Rb₃WO₃F₃ in R3, rhombohedral by DFT (PBEsol) → calculated bandgap 4.56 eV
CsInF₂Cl₂ in P4/mmm, tetragonal by r2SCAN meta-GGA → E_f -2.35 eV per atom
ZnInGaTe₄ in I4̄, tetragonal by r2SCAN meta-GGA → density 5.552 g cm⁻³, average nearest-neighbour interatomic distance 2.672 Å, lattice parameter a 6.100 Å, c lattice constant 12.22 Å, Te-site bond length averaged over the 3 nearest neighbours 2.709 Å
AuGeP2 in I-42d by DFT (PBEsol) → bulk resistivity at room temperature 49.3 μΩ·cm
PtS in P42/mmc, -3% biaxial strain in the (100) plane by PET-MAD-S 1.6 (machine-learned potential) → E(ε) − E(0) 31.08 meV per atom, average in-plane normal stress (+ tensile, − compressive) -9.397 GPa
Hf₂ZrTiO₈ in Cmm2, orthorhombic by HSE06 hybrid DFT → calculated bandgap 4.31 eV
V2SSeTe2 in R3m by r2SCAN+rVV10 → calculated bandgap 0.00 eV
Lu₆CoO₁₂ in R3̄, rhombohedral by DFT (PBEsol) → mean atomic volume 12.1 Å³/atom
Rh4Sn3Pb5 in P-43m, +2.4% uniaxial strain along [110] by r2SCAN meta-GGA → calculated bandgap 0.00 eV
NbTa₂W₃ in P4/mmm, tetragonal by DFT (PBEsol) → bulk resistivity at room temperature 5.4 μΩ·cm
Hf₃W₃Ge₂Si in P6̄2m, hexagonal, at the lattice parameters of Ti₃W₃Ge₂Si by MACE-MPA-0 (machine-learned potential) (remark: without LO-TO splitting) → highest Γ-point phonon frequency 489 cm⁻¹
BaScCu2Ge2 in P-3m1 by DFT (PBEsol) → density of states within about 0.2 eV of the Fermi energy 0.415 states/eV per atom, modulus of rigidity (Hill average) 47.32 GPa, VRH-averaged elastic modulus E 117.0 GPa, c11 167.1 GPa, c12 45.56 GPa, c13 33.71 GPa
Lu₄Se₃S₃ in Pmc2₁, orthorhombic by HSE06 hybrid DFT → E_f -2.08 eV per atom
Sn₅Si₂C in P3m1, trigonal by r2SCAN meta-GGA → mean atomic volume 26.2 Å³/atom
Al₄Si₄As₃P in Cm, monoclinic by DFT (PBEsol) → calculated bandgap 0.93 eV
Nb₂WMo in Fm3̄m, cubic by HSE06 hybrid DFT → density of states within about 0.2 eV of the Fermi energy 0.530 states/eV per atom, mean Fermi speed 8.666 10⁵ m/s, modulus of rigidity (Hill average) 69.46 GPa, VRH-averaged elastic modulus E 190.4 GPa, c11 407.9 GPa, c12 165.0 GPa